Computed values

Crystal, Space group, Case, Method, Remark, Result
PdAu4Ag3, I4/mmm, biaxially strained by +2.4% in the (001) plane, r2SCAN meta-GGA, -, "density of states within about 0.2 eV of the Fermi level 0.270 states/eV per atom; energy relative to the unstrained cell 3.629 meV/atom; mean in-plane stress, positive in tension 1.279 GPa"
Cr3Ge, Fm-3m, biaxially strained by +1% in the (111) plane, TASK, -, density of states within about 0.2 eV of the Fermi level 0.722 states/eV per atom; mean Fermi velocity 3.024 10⁵ m/s; spin polarisation near the Fermi level 25.97 %; largest spin moment on one atom 3.287 μB
FeCu7, I4/mmm, on the lattice of FePd7, GGA-PBEsol, -, density of states within about 0.2 eV of the Fermi level 0.697 states/eV per atom; spin polarisation near the Fermi level -55.67 %; largest spin moment on one atom 3.087 μB
ZrVS3Se, Pm, "ε = +1.5% along [010], all other strain components zero", vdW-DF, -, density of states within about 0.2 eV of the Fermi level 0.561 states/eV per atom; spin polarisation near the Fermi level 91.19 %; largest spin moment on one atom 1.188 μB
CaFe2BiO6, R3, ferromagnetically ordered, r2SCAN meta-GGA, -, density of states within about 0.2 eV of the Fermi level 0.167 states/eV per atom; largest spin moment on one atom 3.832 μB
AgPtCuAl5, P4mm, -, TM, -, density of states within about 0.2 eV of the Fermi level 0.299 states/eV per atom
Fe4CoAl2, R-3m, P = 6 GPa, r2SCAN meta-GGA, -, density of states within about 0.2 eV of the Fermi level 0.549 states/eV per atom; spin polarisation near the Fermi level -30.80 %; largest spin moment on one atom 2.588 μB
SrAuBi, P4/nmm, -, r2SCAN meta-GGA, -, density of states within about 0.2 eV of the Fermi level 0.198 states/eV per atom; energy relative to the P-6m2 structure 83.39 meV/atom
Ti4MoAl3, P4/mmm, in the unit cell of Ti4MoRu3, r2SCAN meta-GGA, -, density of states within about 0.2 eV of the Fermi level 0.808 states/eV per atom
Ti8Rh, I4/mmm, -, r2SCAN meta-GGA, -, density of states within about 0.2 eV of the Fermi level 1.682 states/eV per atom
CaCrO2, P4/mmm, in the unit cell of CaCuO2, GGA-PBEsol, -, density of states within about 0.2 eV of the Fermi level 0.776 states/eV per atom; mean Fermi velocity 2.310 10⁵ m/s; spin polarisation near the Fermi level 48.68 %; largest spin moment on one atom 2.386 μB
AgCuInTe3, Cm, -, DFT-LDA, -, density of states within about 0.2 eV of the Fermi level 0.451 states/eV per atom
HgTe, P6422, -, vdW-DF2, -, density of states within about 0.2 eV of the Fermi level 0.095 states/eV per atom
Hf4ZrIr5, P4/mmm, -, r2SCAN meta-GGA, -, density of states within about 0.2 eV of the Fermi level 0.653 states/eV per atom
CrNi6Sn, P4/mmm, -, GGA-PBEsol, -, density of states within about 0.2 eV of the Fermi level 0.925 states/eV per atom; spin polarisation near the Fermi level 61.85 %; largest spin moment on one atom 1.682 μB
Co2AuCu2In, P3m1, P = 8 GPa, GGA-PBEsol, -, density of states within about 0.2 eV of the Fermi level 1.006 states/eV per atom; spin polarisation near the Fermi level -58.16 %; largest spin moment on one atom 1.060 μB
Mo3Rh2Ni, P-6m2, -, vdW-DF-cx, -, density of states within about 0.2 eV of the Fermi level 0.979 states/eV per atom
Fe2MnPt, Fm-3m, -, GGA-PBEsol, -, density of states within about 0.2 eV of the Fermi level 1.230 states/eV per atom; mean Fermi velocity 2.354 10⁵ m/s; spin polarisation near the Fermi level -0.06 %; largest spin moment on one atom 2.653 μB
Zr2Te, Cmcm, biaxially strained by -1.5% in the (010) plane, rMS-RPBEl, -, density of states within about 0.2 eV of the Fermi level 0.648 states/eV per atom
LaZn2GeC, Cmcm, "+1.6% (001) biaxial strain, out-of-plane dimension fixed", DFT-LDA, -, density of states within about 0.2 eV of the Fermi level 0.419 states/eV per atom
V2WFe, Fm-3m, -, HSE06 hybrid DFT, -, density of states within about 0.2 eV of the Fermi level 0.215 states/eV per atom; shear modulus (Hill average) 126.3 GPa; Young's modulus (Hill average) 324.7 GPa; elastic constant C11 485.4 GPa; elastic constant C12 134.6 GPa; elastic constant C44 101.2 GPa
YPt3Ge, P4mm, -, HSE12s, -, density of states within about 0.2 eV of the Fermi level 0.342 states/eV per atom
UCu2, Cmcm, -, GGA-PBEsol, -, density of states within about 0.2 eV of the Fermi level 1.694 states/eV per atom; spin polarisation near the Fermi level 45.20 %
La2Pd3CuGa4, P-4m2, -, rMS-RPBEl, doubtful, density of states within about 0.2 eV of the Fermi level 0.613 states/eV per atom